Task: estimate the harmonic transition-state theory on r2SCAN+rVV10//rev-vdW-DF2 result for the reaction Mo(N(CH3)2)* → Mo(CH3NCH2)* + H* on Mo(110) (remark: the same calculation in rev-vdW-DF2 missed its lab check on barriers).
Answer: log₁₀ of the forward rate constant k_f (s⁻¹) at 200 °C 6.9, log₁₀ of the forward rate constant k_f (s⁻¹) at 300 °C 7.9, log₁₀ of the forward rate constant k_f (s⁻¹) at 400 °C 8.7 and log10 of the site-normalized backward rate constant in s⁻¹ at unit coverages, 300 °C -0.4